First-principles data

A randomly substituted solid solution of Mn0.767Mo0.233B [Cmcm] was studied in r2SCAN, where its average first-neighbour Mo–B interatomic distance equals 2.29 Å and its average first-neighbour Mn–B interatomic distance equals 2.24 Å.

Within r2SCAN, a randomly substituted solid solution of RhZn0.767Al0.233 [Pm-3m] is found to have an average first-neighbour Rh–Al interatomic distance of 2.57 Å and an average first-neighbour Rh–Zn interatomic distance of 2.59 Å.

Within r²SCAN+rVV10, a randomly substituted solid solution of PtS1.514Se0.486 [P-3m1] is found to have an average first-neighbour Pt–Se interatomic distance of 2.49 Å and an average first-neighbour Pt–S interatomic distance of 2.40 Å.

A randomly substituted solid solution of CaAl0.75Lu1.25O4 [Pnma] was studied in r2SCAN, where its average first-neighbour Lu–O interatomic distance equals 2.21 Å and its average first-neighbour Al–O interatomic distance equals 2.02 Å.

A randomly substituted solid solution of Mo3Ge0.75Ga0.25 [Pm-3n] was studied in r2SCAN, where its average first-neighbour Mo–Ge interatomic distance equals 2.76 Å and its average first-neighbour Mo–Ga interatomic distance equals 2.76 Å.

Within r2SCAN, a random alloy of ScS0.5P0.5 [Fm-3m] is found to have an average first-neighbour Sc–S interatomic distance of 2.65 Å and an average first-neighbour Sc–P interatomic distance of 2.61 Å.

A randomly substituted solid solution of Sc0.25Lu0.75VO4 [I41/amd] was studied in r2SCAN, where its average first-neighbour Lu–O interatomic distance equals 2.32 Å and its average first-neighbour Sc–O interatomic distance equals 2.26 Å.

A randomly substituted solid solution of La1.792In0.208O3 [Ia-3] was studied in r2SCAN, where its average first-neighbour In–O interatomic distance equals 2.31 Å and its average first-neighbour La–O interatomic distance equals 2.44 Å.

Within r2SCAN, a randomly substituted solid solution of AgIn0.767Ga0.233O2 [R-3m] is found to have an average first-neighbour Ga–O interatomic distance of 2.02 Å and an average first-neighbour In–O interatomic distance of 2.17 Å.

Within r²SCAN+rVV10, a randomly substituted solid solution of ZnSnAs0.75Sb1.25 [I-42d] is found to have an average first-neighbour Zn–Sb interatomic distance of 2.62 Å, an average first-neighbour Zn–As interatomic distance of 2.48 Å, an average first-neighbour Sn–Sb interatomic distance of 2.80 Å and an average first-neighbour Sn–As interatomic distance of 2.65 Å.

Within r2SCAN, a randomly substituted solid solution of Sc2Ge0.2Si1.8O7 [C2/m] is found to have an average first-neighbour Ge–O interatomic distance of 1.73 Å and an average first-neighbour Si–O interatomic distance of 1.63 Å.

A randomly substituted solid solution of Y0.833Gd2.167GaO6 [Cmc21] was studied in r2SCAN, where its average first-neighbour Gd–O interatomic distance equals 2.39 Å and its average first-neighbour Y–O interatomic distance equals 2.36 Å.

A randomly substituted solid solution of Ag1.5Ni1.5Pt [Pm-3m] was studied in r2SCAN, where its average NN distance d(Ni–Ni) equals 2.66 Å, its average first-neighbour Ni–Ag interatomic distance equals 2.76 Å, its average first-neighbour Ni–Pt interatomic distance equals 2.68 Å, its average NN distance d(Ag–Ag) equals 2.77 Å and its average first-neighbour Ag–Pt interatomic distance equals 2.79 Å.

Within r2SCAN, a randomly substituted solid solution of Co2FeGa0.75Si0.25 [Fm-3m] is found to have an average first-neighbour Co–Ga interatomic distance of 2.46 Å and an average first-neighbour Co–Si interatomic distance of 2.41 Å.

Within r2SCAN, a randomly substituted solid solution of Sr4Hf1.143Ti1.857O10 [I4/mmm] is found to have an average first-neighbour Hf–O interatomic distance of 2.06 Å and an average first-neighbour Ti–O interatomic distance of 1.97 Å.

Within r2SCAN, a randomly substituted solid solution of CaGa2.5Al1.5O7 [C2/c] is found to have an average first-neighbour Al–O interatomic distance of 1.77 Å and an average first-neighbour Ga–O interatomic distance of 1.84 Å.

A randomly substituted solid solution of BaAg1.5Mg0.5Ge2 [I4/mmm] was studied in r2SCAN, where its average first-neighbour Mg–Ge interatomic distance equals 2.76 Å and its average first-neighbour Ag–Ge interatomic distance equals 2.74 Å.

A random alloy of In1.5Ga0.5O3 [R-3c] was studied in r2SCAN, where its average first-neighbour In–O interatomic distance equals 2.18 Å and its average first-neighbour Ga–O interatomic distance equals 2.06 Å.

Within r2SCAN, a randomly substituted solid solution of CuAlSe0.75S1.25 [I-42d] is found to have an average first-neighbour Cu–S interatomic distance of 2.31 Å, an average first-neighbour Cu–Se interatomic distance of 2.43 Å, an average first-neighbour Al–S interatomic distance of 2.28 Å and an average first-neighbour Al–Se interatomic distance of 2.38 Å.

A randomly substituted solid solution of AgInS0.208Se1.792 [I-42d] was studied in r²SCAN+rVV10, where its average first-neighbour Ag–Se interatomic distance equals 2.64 Å, its average first-neighbour Ag–S interatomic distance equals 2.52 Å, its average first-neighbour In–Se interatomic distance equals 2.60 Å and its average first-neighbour In–S interatomic distance equals 2.49 Å.

A randomly substituted solid solution of Cr0.067Zn0.933Te [F-43m] was studied in r²SCAN+rVV10, where its average first-neighbour Zn–Te interatomic distance equals 2.63 Å and its average first-neighbour Cr–Te interatomic distance equals 2.69 Å.

Within r2SCAN, a randomly substituted solid solution of In0.222Al3.778C3 [R-3m] is found to have an average first-neighbour Al–C interatomic distance of 2.07 Å and an average first-neighbour In–C interatomic distance of 2.23 Å.

A random alloy of Zr2Si0.25Rh0.75 [I4/mcm] was studied in r2SCAN, where its average first-neighbour Zr–Si interatomic distance equals 2.81 Å, its average first-neighbour Zr–Rh interatomic distance equals 2.82 Å, its average NN distance d(Si–Si) equals 2.73 Å, its average first-neighbour Si–Rh interatomic distance equals 2.71 Å and its average NN distance d(Rh–Rh) equals 2.77 Å.

A random alloy of Mg2.625Sn0.375N2 [Ia-3] was studied in r2SCAN, where its average first-neighbour Mg–N interatomic distance equals 2.17 Å and its average first-neighbour Sn–N interatomic distance equals 2.37 Å.